Task: estimate the r²SCAN result for Be₁₃Si₃B₆C₂ (I4̄3m).
Answer: formation energy -0.1 eV/atom